First-principles data

Compound & System & Theory & Remark & Solute-induced increase in specific grain boundary resistance [fΩ m²] & Sharvin-corrected specific resistance [fΩ m²] & 1 − T̄ (T̄ = mean electron transmission probability) [%] & G/A (Landauer) [×10¹⁵ S/m²] \\
\hline
B-decorated (21-31) twin boundary of hcp-Ru & interstitially segregated, 3.21 solute atoms per square nanometre & r²SCAN + Landauer transport & this method missed its lab check on pure metals' clean boundaries; may not be converged & -0.025 & 0.743 & 52.9 & 0.7129 \\
bcc Mo Σ3 (111)[1-10] symmetric tilt GB with C at the boundary & interstitially segregated, 2.91 solute atoms per square nanometre & r²SCAN + Landauer transport & this method missed its lab check on pure metals' clean boundaries; may not be converged & 0.065 & 0.852 & 50.7 & 0.5958 \\
Si solute at the fcc Cu Σ3 (111)[1-10] STGB (coherent twin) & sitting substitutionally on Cu positions, solute excess counted as 3.01 solute atoms per nm² & LAK + Landauer transport & the same calculation in r2SCAN missed its lab check on pure metals' clean boundaries; the solute hardly binds there; the solute's site lies off the boundary plane; may not be converged & 0.117 & 0.142 & 13.7 & 0.9625 \\
H-decorated Σ5 (310)[001] symmetric tilt GB in face-centred cubic Rh & interstitially segregated, 1.09 solute atoms per square nanometre & LAK + Landauer transport & the same calculation in r2SCAN missed its lab check on pure metals' clean boundaries; may not be converged & 0.006 & 0.509 & 54.8 & 1.076 \\
Ru substituting for Al at the Σ5 (310)[001] symmetric tilt grain boundary in CsCl-type NiAl & 3.86 solute atoms per nm² & r²SCAN + Landauer transport & this method missed its lab check on pure metals' clean boundaries; the solute changed the boundary's structure; may not be converged & 0.294 & 0.869 & 46.5 & 0.5352 \\
Mg substituting for Ru at the Σ5 (310)[001] symmetric tilt grain boundary in CsCl-type RuAl & 1.18 solute atoms per nm² & r²SCAN + Landauer transport & this method missed its lab check on pure metals' clean boundaries; may not be converged & -0.17 & 2.22 & 74.4 & 0.3350 \\